First-principles data

α-Al2O3 in R-3c, interstitial Co, charge -1, atom: Co with 3 O at 1.83 to 2.24 Å and 4 Al at 2.07 to 2.32 Å, part of the defect
functional: HSE06 ΔSCF on r2SCAN geometries
remark: such values missed their lab check, which had only other elements
ΔE<sub>B</sub>(Co 2p) relative to Co_Al (q = 0): -9.27 eV